## GeSiO4 (P21/c)
rev-vdW-DF2 results
calculated band gap: 3.17 eV